Calculated properties

Task: estimate the mBEEF result for Ca4Pd3Sb8 (P-4m2).
Answer: density of states N(E) averaged over approximately E_F ± 0.4 eV 0.591 states/eV per atom

Q: What does MS-B86bl give for NbPd2Al (No. 123) (remark: doubtful: the average over energy may be far from the value at the Fermi level itself, and can even change the other way)?
A: The density of states N(E) averaged over approximately E_F ± 0.4 eV is 0.599 states/eV per atom.

Task: estimate the SCAN result for Ni2C (No. 140).
Answer: density of states N(E) averaged over approximately E_F ± 0.4 eV 0.479 states/eV per atom

Task: estimate the rVV10 result for CuIrCl6 (C2/m).
Answer: density of states N(E) averaged over approximately E_F ± 0.4 eV 0.658 states/eV per atom, spin polarization near E_F -27.28 % and maximum site-projected spin moment 0.473 μ_B

Task: estimate the HSE06 result for ScCu3Ga2 (No. 194).
Answer: density of states N(E) averaged over approximately E_F ± 0.4 eV 0.293 states/eV per atom

Task: estimate the HSE06 result for a neutral Ca vacancy (V_Ca) in CaCu2Zn2 (No. 139) (25 atoms per supercell).
Answer: density of states N(E) averaged over approximately E_F ± 0.4 eV 0.345 states/eV per atom

Task: estimate the r2SCAN result for a neutral Ca vacancy (20-fold site) in Ca3Pt6PdB2 (C2/m) (36-atom cell).
Answer: density of states N(E) averaged over approximately E_F ± 0.4 eV 0.314 states/eV per atom

Task: estimate the r2SCAN result for Si-site Ga (Ga_Si) (next to 2 Ge and 2 Si) in Sn5Ge3Si4 (No. 6) (1 out of 8).
Answer: density of states N(E) averaged over approximately E_F ± 0.4 eV 0.131 states/eV per atom

Task: estimate the r2SCAN result for a neutral Pd vacancy (site 1 of 5) in Pd14AuBi (P4/mmm) (32-atom cell).
Answer: density of states N(E) averaged over approximately E_F ± 0.4 eV 1.219 states/eV per atom

Task: estimate the HSE06 result for the neutral O self-interstitial (O_i) in La2Y2Sn2O (No. 139) (35 atoms per supercell).
Answer: density of states N(E) averaged over approximately E_F ± 0.4 eV 0.576 states/eV per atom

Q: What does vdW-DF2 give for a neutral O interstitial (O_i) in Mo3Zn (No. 223) (32 atoms per supercell)?
A: The density of states N(E) averaged over approximately E_F ± 0.4 eV is 0.688 states/eV per atom.

Task: estimate the AM05 result for Co2ZrSi2 (I4/mmm).
Answer: density of states N(E) averaged over approximately E_F ± 0.4 eV 0.595 states/eV per atom

Q: What does MN15-L give for Sc2HfN3 (No. 164)?
A: The density of states N(E) averaged over approximately E_F ± 0.4 eV is 0.162 states/eV per atom.

Task: estimate the HSE06 result for V7W2Mo2 (No. 12).
Answer: density of states N(E) averaged over approximately E_F ± 0.4 eV 0.895 states/eV per atom

Task: estimate the rVV10 result for MoN (molybdenum mononitride) (No. 156).
Answer: density of states N(E) averaged over approximately E_F ± 0.4 eV 0.577 states/eV per atom

Q: What does rMS-RPBEl give for Pd8AuSn2 (No. 71)?
A: The density of states N(E) averaged over approximately E_F ± 0.4 eV is 0.483 states/eV per atom.